{"formula": "LiCu2Zn2", "sg": "I4/mmm", "xc": "DFT (r2SCAN)", "energy of formation [eV per atom]": -0.11}
{"formula": "Pt4AlSi3", "sg": "Pm", "xc": "DFT (r2SCAN)", "energy of formation [eV per atom]": -0.81}